1. substrate-free HfO2 film 8 cation layers thick, cut parallel to the (112) plane of the tetragonal P42/nmc crystal, indexed on a 3.6 × 3.6 × 5.2 Å cell, with 4 H2O taken up on each face per 36 Å² cell: r2SCAN+rVV10 (remark: this method missed its lab check; it may have no barrier to the lower form; only metastable) surface formation energy (mean of both faces, relative to the crystal and free H2O at 0 K) -0.56 J m⁻², ΔE per adsorbed H2O with respect to the clean film (negative when adsorption is favored) -1.500 eV
2. a free-standing (111) film of 5 cation layers cut from polar orthorhombic (Pca21) ZrO2, polar axis c, with 3 H2O taken up on each face and 1 × (H⁺ taken off on the positive face and H⁺ added on the negative face) per 46 Å² cell: r2SCAN+rVV10 (remark: not checked against measurements) surface formation energy (mean of both faces, relative to the crystal and free H2O at 0 K) 0.02 J m⁻², total energy referenced to the bulk monoclinic (P21/c) crystal and isolated H2O molecules at T = 0 K 41.2 meV per cation, bulk energy of the parent phase with respect to monoclinic P21/c bulk 34.8 meV per cation, H2O adsorption energy per cell relative to the bare film (negative = favorable) -8.947 eV